formula	system	theory	remark	monolayer formation energy per molecule from the uncoated substrate and the vapor (negative values favorable) [eV]
clean (001) surface of monoclinic ZrO2	ordered monolayer of the phosphonic acid C12H27O3P (R-PO(OH)2 → RPO3H* + H*, R = dodecyl, H* on a surface anion), molecular coverage 2.48 nm⁻², 2 per periodic cell	BEEF-vdW on rev-vdW-DF2 geometries	not checked against measurements; the surface may rebuild to a lower form; protons moved, so the layer isn't quite the equation's product; includes a rearrangement of the surface	-3.31